Computed values

- In3Ag8Sr3 in C2/m, neutral silver vacancy defect (6-fold site), calculated in a cell of 28 atoms: DFT-HSE06 density of electronic states g(E) within roughly 0.4 eV on either side of the Fermi level 0.401 states/eV per atom
- C15 V2Ta, substitutional gallium impurity at the vanadium site, 1-in-16 replacement: DFT-r2SCAN a-axis length 7.111 angstrom, doped-site bond distance d_avg, averaged over the 6 nearest neighbours 2.560 angstrom, volumetric strain based on volume per atom 0.366 %
- φ-In2Ag, substitutional niobium impurity at the indium site, 1-in-16 replacement: r2SCAN+SOC (remark: doubtful: it includes the strain energy of another functional's geometry) substitution energy 1.6 eV
- NiCaBa3 in R-3m, substitutional iron impurity at the nickel site, 1-in-7 replacement: DFT-HSE06 (remark: doubtful: it includes the strain energy of another functional's geometry) substitution energy 1.5 eV
- HfPt3La2Ge4 in C222, substitutional antimony impurity at the germanium site (site 1 of 3), 1-in-12 replacement: PET-OMat-S (machine-learned potential) substitution energy 0.5 eV
- CdK2Rb2P2 in R-3m, substitutional strontium impurity at the rubidium site, 1-in-8 replacement: DFT-PBEsol (remark: doubtful: the moment doesn't fit the electron count, so bands are partly filled on this k-mesh) theoretical widest DOS gap near the Fermi level E_F 0.521 eV, theoretical gap between the highest occupied and lowest unoccupied levels 0.000 eV
- MgSc5Se6 in C2/m, (010) surface, 17.2 Å film: DFT-PBEsol density of electronic states g(E) within roughly 0.2 eV on either side of the Fermi level 0.553 states/eV per atom
- NiMnAc2O6 in C2/m, neutral nickel vacancy defect, calculated in a cell of 40 atoms: BEEF-vdW total spin moment per cell 16 Bohr magnetons, maximum atom-resolved spin moment 2.834 Bohr magnetons
- Al5P2AsSb2 in R3m: MACE-MPA-0 (machine-learned potential) lowest zone-centre optic mode frequency (negative when imaginary) 45.53 cm^-1
- VTlK2Se4 in I-42m: BEEF-vdW directional harmonic mean hole mass ⟨1/m_h*⟩⁻¹ 1.002 m_e
- Ga4Ru3FeIn4 in Imm2: DFT-r2SCAN density of electronic states g(E) within roughly 0.4 eV on either side of the Fermi level 0.437 states/eV per atom, spin polarisation near the Fermi level 2.42 %, maximum atom-resolved spin moment 2.097 Bohr magnetons
- TiTa2HfSi2 in Pmc2_1: DFT-PBEsol E_f -0.7 eV atom⁻¹
- WSnS3Te in Imm2, (110) surface, 10.5 Å film: vdW-DF2 density of electronic states g(E) within roughly 0.2 eV on either side of the Fermi level 0.226 states/eV per atom
- CoTeI, isolated sheet: DFT-r2SCAN theoretical widest DOS gap near the Fermi level E_F 1.022 eV, theoretical gap between the highest occupied and lowest unoccupied levels 1.022 eV
- CuNi7Co6 in P3m1, substitutional silver impurity at the nickel site (site 6 of 7), Ag doping level: 4.76%: DFT-r2SCAN density of electronic states g(E) within roughly 0.4 eV on either side of the Fermi level 0.912 states/eV per atom, spin polarisation near the Fermi level -70.85 %, total spin moment per cell 45.83 Bohr magnetons, maximum atom-resolved spin moment 2.053 Bohr magnetons
- In4Pd5Zr(101) surface in P4/mmm, t_film = 9.8 Å: DFT-PBEsol E_surf 1.4 J m⁻²